Computed values

NiSi$_{2}$Ti [Pmmm], Ta incorporated on the Ti sublattice, biaxial ε$_{∥}$ = +1.5% on (010) ≡ {110}_tet, 12.5% Ta
functional: PBEsol
a: 3.547 Å
b-axis lattice constant: 3.705 Å
lattice parameter c: 3.838 Å
average distance from the dopant site to its 12 nearest neighbors: 2.659 Å
change in average atomic volume: 0.392 %